With DFT-HSE06, we obtain for Cd2GeSiAs4 in I-4 (at 1.5 GPa) a unit cell dimension a of 5.912 angstrom, a unit-cell parameter c of 11.04 angstrom, a density ρ of 5.381 g/cm^3, a mean nearest-neighbour distance of 2.431 angstrom, a shortest Cd–neighbor distance in the first coordination shell of 2.628 angstrom and a longest center-to-vertex distance in the Cd coordination polyhedron of 2.634 angstrom.

With DFT-r2SCAN, we obtain for intermetallic MgLaCuGa₂ in I4̄m2 a unit cell dimension a of 4.324 angstrom, a unit-cell parameter c of 10.92 angstrom, a density ρ of 5.955 g/cm^3 and a mean nearest-neighbour distance of 2.707 angstrom.

With DFT-r2SCAN, we obtain for Ca5Mg in P-6m2 a unit cell dimension a of 3.876 angstrom, a unit-cell parameter c of 18.47 angstrom, a density ρ of 1.552 g/cm^3 and a mean nearest-neighbour distance of 3.698 angstrom.

Calculations on K₂NaH₂F in Cm (biaxially strained by +2.4% in the (001) plane) with DFT-r2SCAN yield a unit cell dimension a of 19.84 angstrom, a b-axis length of 3.814 angstrom, a unit-cell parameter c of 6.456 angstrom, a density ρ of 1.769 g/cm^3, a mean nearest-neighbour distance of 2.550 angstrom and a shortest K–neighbor distance in the first coordination shell of 2.579 angstrom.